Computed values

With r²SCAN+rVV10, we obtain for CsNO3 [Pmmn] a magnetic moment of 0.0 Bohr magnetons per atom.
With r²SCAN+rVV10, we obtain for Ag2GeS3 [Cmc2_1] a static dielectric constant ε0 of 10.
Calculations on MgPt2Sn2Zn [I-42d] with r²SCAN+rVV10 yield a ΔEf of -0.6 eV per atom.
Calculations on BrSe3Y2 [Cmcm] with HSE yield a computed band-gap energy of 0.0 eV.